Simulation summary

monoclinic HfO2 (P21/c), Lu on Hf's site next to Zr on Hf's site, charge +1, spin 1, about C1 symmetry, nucleus: Hf with 7 O at 2.04 to 2.20 Å, 2.11 Å from the atom with the most spin / DD-PBE0 on HSE06 geometries / Voronoi spin population of the atom: -0.017 electrons